Calculated properties

Formula; Space group; Case; Theory; Remark; Result
Sr2RuH6; Fm-3m; -; PBEsol+DMFT; -; "max. long-lived d moment (PM state) 0.019 Bohr magnetons; highest instantaneous on-site magnetic moment of the d electrons 1.187 Bohr magnetons"
Sn3GeSi6; Cm; neutral tin vacancy defect (site 1 of 3), 30-atom cell; GGA-PBEsol; doubtful; total magnetic moment per cell 0.005 Bohr magnetons
La6IrP2Se3; P-1; tellurium dopant on a selenium site (site 2 of 2), 1 in 9; GGA-PBEsol; -; DOS near EF (about ±0.4 eV) 0.519 states/eV per atom
In4GaAlN6; P3; neutral nitrogen self-interstitial, 36-atom cell, from the pure elements; HSE; doubtful: it includes the strain energy of another functional's geometry; defect formation enthalpy ΔHf 3.4 eV
La4AgGa; P4/mcc; -; GGA-PBEsol; -; DOS near EF (about ±0.4 eV) 1.253 states/eV per atom
Zr3PbO8; I-42m; neutral oxygen vacancy defect (3-fold site), 24-atom cell; DD-r²SCANH; -; "calculated largest gap near EF 2.778 eV; calculated E_gap (HOMO-LUMO) 2.778 eV"
Ba3W2O9; R-3m; scandium dopant on a barium site (site 2 of 2), 1 in 6; HSE; doubtful; total magnetic moment per cell 1 Bohr magnetons
Ir4Co5; I4/mmm; -; r²SCAN; -; total magnetic moment per atom 1.1 μB/atom